First-principles data

compound, functional, remark, result
individual Ti atom on the (111) surface of Ir, r²SCAN+rVV10, this method missed its lab check on barriers, hopping diffusion barrier in the easiest direction 0.431 eV
single Co adatom on one layer of pseudomorphic Ni on Ru(0001), r²SCAN+rVV10, not checked against measurements; it's partly embedded in the top layer; the added element's arrangement is assumed, hopping diffusion barrier in the easiest direction 0.207 eV; barrier for exchange with a surface atom 0.415 eV
individual Si atom on the (110) surface of Ta, RPBE, the same calculation in r2SCAN+rVV10 missed its lab check on barriers, hopping diffusion barrier in the easiest direction 0.751 eV
"F adatom on bare TiN(111), Ti-terminated", rev-vdW-DF2, the same calculation in r2SCAN+rVV10 missed its lab check on barriers; the program warned about an electronic state, hopping diffusion barrier in the easiest direction 0.292 eV
individual P atom on the (111) surface of Cu, RPBE, the same calculation in r2SCAN+rVV10 missed its lab check on barriers, hopping diffusion barrier in the easiest direction 0.076 eV
a single Rh adatom on Rh(111) with Bi in a quarter of its top layer, r²SCAN+rVV10, not checked against measurements; the slab's magnetism may be an artefact; the added element's arrangement is assumed, hopping diffusion barrier in the easiest direction 0.562 eV; barrier for exchange with a surface atom 0.604 eV
single Ru adatom on W(110) with Si in a quarter of its top layer, RPBE, not checked against measurements; the added element's arrangement is assumed, hopping diffusion barrier in the easiest direction 1.017 eV; barrier for exchange with a surface atom 0.504 eV
single Co adatom on Mo(110) with Sn in a quarter of its top layer, r²SCAN+rVV10, not checked against measurements; the added element's arrangement is assumed, hopping diffusion barrier in the easiest direction 0.892 eV
a single Fe adatom on Co(0001), r²SCAN+rVV10, this method missed its lab check on barriers, hopping diffusion barrier in the easiest direction 0.107 eV
"a single Mn adatom on bare θ-TaN(0001), ending in Ta", RPBE, the same calculation in r2SCAN+rVV10 missed its lab check on barriers, hopping diffusion barrier in the easiest direction 0.056 eV
single Au atom adsorbed on clean AlN(10-10), HSE06//r²SCAN+rVV10, the same calculation in r2SCAN+rVV10 missed its lab check on barriers, hopping diffusion barrier in the easiest direction 0.656 eV; hopping diffusion barrier in the second easiest direction 0.657 eV
individual Cu atom on the (100) surface of Al, RPBE, the same calculation in r2SCAN+rVV10 missed its lab check on barriers, hopping diffusion barrier in the easiest direction 0.894 eV; barrier for exchange with a surface atom 0.351 eV
single H atom adsorbed on clean GaN(10-10), r²SCAN+rVV10, this method missed its lab check on barriers, hopping diffusion barrier in the easiest direction 2.062 eV; hopping diffusion barrier in the second easiest direction 2.423 eV
single Mo adatom on a WS2 monolayer, rev-vdW-DF2, the same calculation in r2SCAN+rVV10 missed its lab check on barriers; assumes that the spin changes freely along the path; functionals disagree on its spin, hopping diffusion barrier in the easiest direction 0.376 eV